| formula | symmetry | case | theory | remark | result |
|---|---|---|---|---|---|
| CuNiO2 | Pmmm | +1% uniaxial strain parallel to [010] | DFT (PBEsol) | - | average volume per atom 10 Å^3/atom |
| Hf3Si2 | P4/mbm | - | DFT (PBEsol) | - | lowest optical phonon frequency at Γ (imaginary shown as negative) 98.11 cm^-1 |
| KPrO2 | R-3m | - | MS-PBEl | - | DOS near EF (about ±0.2 eV) 0.973 states/eV per atom; average band velocity magnitude at EF 0.753 10⁵ m/s; spin polarisation of the electronic states near the Fermi level 100 %; largest atomic spin magnetic moment 1.908 μ_B |
| Ba4SbTe2I | I4/mmm | - | DFT (PBEsol) | - | second-order elastic constant C13 7.51 GPa; second-order elastic constant C33 62.91 GPa; second-order elastic constant C44 9.49 GPa; isotropic Poisson ratio (VRH) 0.263; longitudinal wave velocity of the polycrystalline aggregate 3.113 km/s; polycrystalline transverse sound velocity 1.765 km/s |
| FeCu3C6N6 | P-31m | - | mBEEF | - | DOS near EF (about ±0.4 eV) 0.306 states/eV per atom; spin polarisation of the electronic states near the Fermi level -63.36 %; largest atomic spin magnetic moment 0.253 μ_B |
| Ge7Si | P-43m | - | DFT (PBEsol) | - | arithmetic mean of the Voigt and Reuss shear moduli 49.26 GPa; VRH-averaged elastic modulus E 120.3 GPa; second-order elastic constant C11 120.8 GPa; second-order elastic constant C12 47.55 GPa; second-order elastic constant C44 60.08 GPa |
| Ti8Ge | I4/mmm | - | PET-MAD-S 1.6 (machine-learned potential) | - | formation energy from the elements -0.2 eV per atom |
| CB4Cl6O | R3m | at 4 GPa | HSE06+BSE | doubtful: the result may have an error that comes from the set-up or the analysis | spectral position of the lowest-energy bright exciton 3.677 eV |
| pyrite-type GeN2 | - | - | DFT (PBEsol) | - | median of the optical transition energies 7.725 eV |
| ScCN2F | Cmcm | - | DFT (PBEsol) | - | θD from the mean sound velocity 555.8 K |
| Mg2Hg2SSe3 | P3m1 | - | MACE-MPA-0 (machine-learned potential) | - | formation energy from the elements -0.7 eV per atom |
| Na2YBiTe4 | P2/m | - | r2SCAN-L | - | formation energy from the elements -1.1 eV per atom |
| CoNiAl12 | P-1 | +2.4% uniaxial strain parallel to [001] | HSE06 hybrid DFT | - | theoretical band gap 0.0 eV |
| rhombohedral aluminium carbide | R-3m | shear strain of +2.4% between the [1-100] and [11-20] directions | DFT (PBEsol) | - | mh* (harmonic average over directions) 0.710 m0; energy relative to the unstrained structure 2.166 meV per atom; shear stress τ 2.520 GPa |
| Cs2KRbS6 | Cm | - | DFT (PBEsol) | without LO-TO splitting | highest phonon wavenumber at q = 0 (without LO–TO splitting) 464 cm^-1 |
| ScPt2Cd | Fm-3m | - | TM | - | formation energy from the elements -0.8 eV per atom |